Computed values

amorphous HfO2 with 6.7 OH per nm², reaction [C2H5O]* + Hf(MeCp)2Me(OMe) → Me* + [C2H5O]Hf(MeCp)2(OMe) (Hf(MeCp)2Me(OMe) = methoxo(methyl)bis(methylcyclopentadienyl)hafnium) at a full inhibitor layer of ethanol (bound by EtOH + OH* → C2H5O* + H2O; 5.9 per nm²), 1.19 nm² cell / rev-vdW-DF2//r2SCAN+rVV10 (remark: not checked against measurements; one patch of a glass that a learned potential made) / reaction energy (from the separated reactants to the adsorbed products) 0.08 eV / reaction energy (from the separated reactants to the separated products) 0.63 eV
clean TiN (100) facet, reaction C2H3O2* + H2 → AcOH + H* at a full inhibitor layer of acetic acid (bound by AcOH → C2H3O2* + ½ H2; 5.6 per nm²), 1.78 nm² cell / r2SCAN+rVV10 (remark: this method missed its lab check on layers' densities and losses) / reaction energy (from the separated reactants to the adsorbed products) 1.04 eV / reaction energy (from the separated reactants to the separated products) 2.88 eV / desorption energy of the gaseous product 1.84 eV
amorphous SiO$_2$ with 4.1 OH/nm², reaction O-H* + Mo(MeCp)(CO)2(NO) → O-Mo(CO)2(NO)* + MeCpH (Mo(MeCp)(CO)2(NO) = dicarbonyl(methylcyclopentadienyl)(nitrosyl)molybdenum) at a full inhibitor layer of (dimethylamino)trimethylsilane (bound by SiMe3(NMe2) + H* → SiC3H9* + C2H7N; 2.8 per nm²), 1.45 nm² cell / HSE06-D3(BJ)//r2SCAN+rVV10 (remark: not checked against measurements; one patch of a glass that a learned potential made; the slab has a lower form) / reaction energy (from the separated reactants to the adsorbed products) 1.36 eV / reaction energy (from the separated reactants to the separated products) 1.26 eV